DFT results

crystal & symmetry & case & functional & remark & result \\
\hline
Mn₃Ni₀.₅Cu₀.₅N & Pm3̄m, cubic & random solid solution & r2SCAN meta-GGA & - & mean atomic volume 11.9 Å³/atom \\
YAl₃N₄ & Cm, monoclinic & Al_Y defect & r²SCAN with HSE06 band edges & Its formation energy is below zero at every Fermi level, so either the crystal takes up this defect in bulk, or a competing phase that would limit it isn't listed & number of unpaired electrons in the +1 charge state 1; number of unpaired electrons in the 0 charge state 0.00 \\
BeTe & F-43m & Al on Be's site, in the growth that favours it most & r²SCAN with HSE06 band edges & - & formation energy at the VBM for charge state +1 -0.67 eV; formation energy at the VBM for charge state -1 4.38 eV \\
TbWC2 & Pnma & (100) surface, ending in C over C and TbW & r2SCAN meta-GGA & - & mean of the two principal surface stresses (tension positive) -4.1 N/m \\